Simulation summary

At the r²SCAN level, Ag3ZnCl6 in Cmc21 shows a computed minimum vertical gap between the valence and conduction bands of 0.38 eV.